crystal; space group; functional; elastic constant (C46) [GPa]
Co2Mn3S8; C2/m; r²SCAN; 2.5